Calculated properties

orthorhombic Pca2_1 Hf0.5Zr0.5O2:Y (6.25% of cation sites) with compensating vacancies on 1.56% and additional uncompensated vacancies on 3.12% of the O sites, unstressed, one Hf15Zr15Y2O61 special quasi-random structure, single-domain, long axis labelled 1, positive 3 along the polarization relative to the fluorite parent phase / DFT-LDA (remark: not checked against measurements) / piezoelectric charge coefficient (d33) -4.8 pm/V / piezoelectric charge coefficient (d31) 0.9 pm/V / piezoelectric charge coefficient (d32) -2.6 pm/V / piezoelectric charge coefficient (d15) -1.1 pm/V / piezoelectric charge coefficient (d24) 8.5 pm/V / d33,f (clamped film, along c) -5.41 pm/V
bixbyite In2O3 (space group Ia-3, cubic), C dopant on an O site / DFT (r2SCAN) (remark: this charge state isn't settled) / Bader charge of the C atom in charge state -1 -1.28 e
OH-terminated α-cristobalite SiO2(101) with 4.9 OH nm⁻² as single silanols, reaction O-TaCl4* + H → O-TaCl3* + HCl (ligand's removal by a hydrogen atom; following O-H* + TaCl5 → O-TaCl4* + HCl; the grafted Ta is bonded to one O and one OH of the surface), simulation box cross-sectional area: 1.63 nm2 / RPBE//r2SCAN+rVV10 (remark: not checked against measurements) / reaction barrier with respect to the adsorbed initial state 0.11 eV / barrier height measured from the separated reactants 0.15 eV / back-reaction barrier from the surface-bound products 0.77 eV / overall energy barrier including desorption (largest rise from any state to a subsequent one) 0.15 eV
a-In–Ga–Zn–O with cation ratio In:Ga:Zn = 5:1:6, In atom (bonded to 5 O at 2.08 to 2.24 Å), no defects, quench #1 / DFT (r2SCAN) (remark: such values missed their lab check, which had only other elements; a learned potential made the glass) / quadrupole coupling constant C_Q of ¹¹⁵In -159 MHz / quadrupolar asymmetry parameter ηQ 0.72
a-In–Ga–Zn–O with cation ratio In:Ga:Zn = 2:2:1, In atom (bonded to 5 O; 2.74 Å from the defect) at interstitial H (charge +1; as a hydroxyl; nearest metals Ga at 2.5 Å, In at 2.7 Å, Ga at 2.8 Å, Zn at 2.8 Å and In at 2.9 Å) / LAK on r2SCAN geometries (remark: such values missed their lab check, which had only other elements; a learned potential made the glass; the sign means little, as η is near 1) / quadrupole coupling constant C_Q of ¹¹⁵In 261 MHz
gaseous AsCl2(NCO), name: dichloro(isocyanato)arsine / r2SCAN-D4//ωB97X-D3(BJ) (remark: not checked against measurements; an electronic state is unsure) / EA_vert 0.28 eV
C2H2* on Co/Si-terminated CoSi(100) / RPBE//rev-vdW-DF2 (remark: the same calculation in rev-vdW-DF2 missed its lab check on binding energies) / ΔG of adsorption at 200 °C and a pressure of 10 Pa, harmonic adsorbate model -0.05 eV / ΔG of adsorption at 300 °C and a pressure of 10 Pa, harmonic adsorbate model 0.21 eV / ΔG of adsorption at 400 °C and a pressure of 10 Pa, harmonic adsorbate model 0.48 eV
vacuum-separated HfO2 (100) slab containing 6 cation layers and constructed from the monoclinic structure (space group P21/c), +3% equibiaxial strain, adsorbate-free / r2SCAN+rVV10 (remark: not checked against measurements) / surface energy per unit area (mean of both faces, relative to the equally strained crystal) 2.1 J/m² / energy difference ΔE relative to the undeformed monoclinic (P21/c) bulk crystal 699.2 meV per cation / relative energy of the identically strained bulk counterpart (unstrained monoclinic P21/c bulk taken as zero) 78.3 meV per cation / absolute value of the vacuum-level discontinuity across the film 0.00 eV
In-Ga-O in the amorphous phase (In:Ga at. ratio 1:1), O atom (bonded to 4 In; to 3 In without the defect; 2.62 Å from the defect) at interstitial H (charge -1; as H on metal; nearest metals Ga at 1.7 Å, In at 2.0 Å, In at 2.7 Å, Ga at 3.0 Å and In at 3.6 Å) / LAK on r2SCAN geometries (remark: such values missed their lab check; a learned potential made the glass; usually not the lowest form at this charge) / ¹⁷O quadrupole coupling C_Q (eQV_zz/h) -2.13 MHz
zinc-blende Ge0.5Si0.5 (space group F-43m, cubic), Ga dopant on a Ge site, ordered host, defect in charge state -1, excluding free-carrier scattering / HSE06 (partly with r2SCAN force constants) + T-matrix and Boltzmann transport (remark: the same calculation in r2SCAN missed its lab check on dopants that give free carriers; the real, disordered material conducts heat much less well) / critical defect concentration for a 10% drop in κL at 300 K 8.2e+19 cm^-3
H2S on bare TiN(111) (Ti termination), coverage 1.08 per nm², reacted: split into S (on Ti) and 2 × H (on Ti), 2 S-H bonds opened / rev-vdW-DF2 (remark: the same calculation in r2SCAN+rVV10 missed its lab check; other products may be lower) / reactive adsorption energy from the gas (negative if exothermic) -6.29 eV
intermediate of the gas-phase ligand exchange Cu(Me-amd) + SiH3N(CH3)2 → Cu(N(CH3)2) + SiH3N(C(CH3)(NCH3))(CH3), singlet, with both the old and the new bonds; Me-amd: N,N'-dimethylacetamidinate / r2SCAN-D4//ωB97X-D3(BJ) (remark: not checked against measurements) / 298 K enthalpy referenced to the isolated reactants -132.1 kJ/mol
C54 TiGe2 (space group Fddd, orthorhombic), top-surface normal (100), J in the surface plane, J ⊥ [011], single crystal, p = 0, cell setting a < b < c / r2SCAN + a Boltzmann size-effect model (remark: not checked against measurements; its bulk resistivity comes from a calculation that missed its lab check) / line resistivity at 295 K (5 nm CD, aspect ratio 1) 52.5 uOhm cm / line resistivity at 295 K (10 nm CD, aspect ratio 1) 32.9 uOhm cm / line resistivity at 295 K (20 nm CD, aspect ratio 1) 23.1 uOhm cm
Mo(110) with a (2×1) array of threefold-coordinated O adatoms at a coverage of 0.5 ML, reaction RuO4 → RuO3* + O*, 1.12 nm² of surface per supercell / optB88-vdW//r2SCAN+rVV10 (remark: r2SCAN+rVV10 missed its lab check on barriers; a higher saddle may lie on the way; includes a rearrangement of the surface; other bonds change too; the adsorbed molecule has a nearly broken bond) / reaction barrier from the adsorbed state 0.41 eV
gaseous neopentasilane (Si5H12), Si atom (bonded to 4 Si), molecule in isolation / RPBE ΔSCF on r2SCAN+rVV10 geometries / vacuum-referenced Si 2p3/2 core-level binding energy calibrated against one experimental peak 105.55 eV / Si 2p3/2 chemical shift referenced to the silicon atom bonded to 4 H in the free SiH4 molecule -1.55 eV
substitutional Si on the W site in freestanding 2H-WS2 monolayer / dielectric-dependent range-separated hybrid r2SCAN (remark: such values missed their lab check) / (-1/-2) thermodynamic transition level above the valence band edge 2.43 eV / (-1/-2) thermodynamic transition level below the conduction band edge 0.50 eV / ε(-1/-2) − E_vac -4.00 eV